decomposition of the HI adsorbate to H and I adatoms on mixed Al/Ir-terminated IrAl(110) / rev-vdW-DF2 (remark: the saddle is mainly another motion than the bond's breaking) / I-H separation at the saddle point for the dissociating bond 1.66 angstrom / ν$_{imag}$ of the transition state (magnitude, slab frozen) 25 1/cm / net QTAIM charge on the adsorbate in the transition state 0.17 e / zero-point energy correction to the forward activation energy -0.01 eV
polar orthorhombic (Pca21) HfO$_2$ with La on 12.5% of the cation sites and Nb on 12.5% of the cation sites, fully relaxed, one Hf$_{24}$La$_4$Nb$_4$O$_{64}$ special quasirandom structure (SQS), single-domain, x_1 along the long axis and x_3 along P, with P referenced to fluorite / DFT-LDA (remark: not checked against measurements) / piezoelectric coefficient e$_{33}$ -2.71 C/m² / piezoelectric coefficient e$_{31}$ -1.86 C/m² / piezoelectric coefficient e$_{32}$ -1.26 C/m² / piezoelectric coefficient e$_{15}$ -0.20 C/m² / piezoelectric coefficient e$_{24}$ 0.91 C/m²
clean Al(111), C atom (in C2H5Zn; bonded to 3 H and C) of reacted ZnEt2 (split into C2H5Zn (on Al) and C2H5 (on Al)), coverage 0.91 × 10¹⁴ cm⁻² / RPBE ΔSCF on r²SCAN+rVV10 geometries (remark: its lab check passed, but had no case like this; other products may be lower; a charge-transfer final state, so the main line may lie higher) / C 1s BE (vs. E$_F$, one-point calibration to experiment) 284.61 eV
dissociation of adsorbed C$_2$H$_4$ into adsorbed CH$_2$CH and H on CH-precovered Ir(111) (7.8 CH per nm²), in-plane cell area 1.03 nm² / rev-vdW-DF2 (remark: this method missed its lab check on clean surfaces' barriers) / E$_a$ from the adsorbed reactant 0.52 eV / reverse E$_a$ relative to isolated adsorbed products 0.49 eV / transition-state destabilisation relative to the clean surface, both energies referenced to the gas (positive = less stable) 0.62 eV
α-Al2O3 [R-3c], interstitial Ir, net spin 0 μB at charge -1 and 1 μB at charge -2 / DD-r²SCAN (remark: the same atoms are lower as another defect; one vibration describes it poorly; such barriers missed their lab check, and real ones can be far lower) / classical activation energy for electron capture at charge -1, from the CC diagram 0.16 eV
Ca/Si co-substituted wurtzite AlN with cation-site fractions of 8.33% Ca and 8.33% Si, (0001) epitaxial film, +3% biaxial strain, alloy modeled by one Al$_{40}$Ca$_4$Si$_4$N$_{48}$ SQS / r²SCAN+rVV10 (remark: not checked against measurements) / a-axis length 3.235 angstrom / unit-cell parameter c 4.926 angstrom
hydrogen-passivated (2×1) reconstruction of the silicon (001) surface, outside the reaction site, reaction PH2C(CH3)3(g) → PHC(CH3)3* + H* (dissociative adsorption) at the two atoms of one dimer (bare Si and bare Si), A = 2.36 nm² per surface cell / HSE06-D3(BJ)//r²SCAN+rVV10 with a ωB97M-V cluster correction (remark: r2SCAN+rVV10 missed its lab check on barriers) / energy barrier measured from the adsorbed state 0.90 eV / ΔE$_{TS}$ with reactants at infinite separation as reference -0.76 eV / reverse reaction barrier 1.94 eV
amorphous SiO$_2$ with a methylated surface, used as a model of SiOCH, having 2.8 Si-CH$_3$ and 1.4 OH per square nanometer, reaction PhPO3H2 → C6H6O3P* + H* (by O-H scission, opening one of the surface's Si-O bonds; PhPO3H2 = phenylphosphonic acid), A = 1.45 nm² per cell / ωB97M-V//r²SCAN+rVV10 (remark: not checked against measurements; one patch of a glass that a learned potential made; the slab may have a lower form) / reaction energy from the separated reactants to the adsorbed products -0.62 eV